Simulation summary

KEuPdO3 [C2/m] by DFT (r2SCAN) → magnetisation 0.77 T